We ran rev-vdW-DF2 on the reaction Ru(cod)(CO)3(g) + 8 (CH3)2NNH2(g) → Ru(s) + 8 CH3NCH2(g) + 8 HCN(g) + 3 CO(g) + 14 H2(g) (cod: 1,5-cyclooctadiene) (remark: this method missed its lab check, putting depositions too far uphill) and found that its electronic contribution to the reaction energy is 17.78 eV, its Gibbs free energy of reaction at 200 °C and 1 bar partial pressure of each gas is -3.24 eV, its Gibbs free energy of reaction at 300 °C and 1 bar partial pressure of each gas is -6.74 eV and its Gibbs free energy of reaction at 400 °C and 1 bar partial pressure of each gas is -10.28 eV. We ran r²SCAN on HSE06 geometries on a defect pair of a fluorine interstitial defect and nitrogen at the oxygen position in alpha-quartz silicon dioxide (space group P3_221) (charge -1, spin 1/2, about C1 symmetry, nucleus: N with 2 Si at 1.69 to 1.73 Å, part of the defect and with the most spin) and found that its e²Qq/h (¹⁴N) is 5.02 MHz and its atomic spin population (Voronoi partitioning) is 0.837 electrons. We ran LAK on r²SCAN geometries on an O atom (bonded to 2 Ga and 1 Zn; 3.98 Å from the defect) at an O vacancy (charge 0; the missing O was bonded to 2 In, 1 Ga and 1 Zn; nearest metals Ga at 2.0 Å, Zn at 2.5 Å, In at 2.6 Å, In at 2.9 Å and Zn at 3.3 Å) in low-density a-InGaZnO4 (ρ = 4.75 g/cm³) (remark: such values missed their lab check; a learned potential made the glass) and found that its ¹⁷O quadrupolar coupling constant C_Q is 4.88 MHz. When a defect pair of a missing oxygen atom and zirconium at the hafnium position in monoclinic hafnium dioxide (3-coordinate O site, mean O–Hf bond length 2.08 Å, spin-only moments 0 μB (charge +2) and 1 μB (charge +1)) is calculated with DD-r²SCAN + one-dimensional multiphonon theory with HSE06 coupling (remark: from an extrapolated curve; other routes probably dominate; such values missed their lab check badly, and real capture can be far faster), the direct multiphonon electron capture cross-section at room temperature, charge state +2 is 2e-19 cm².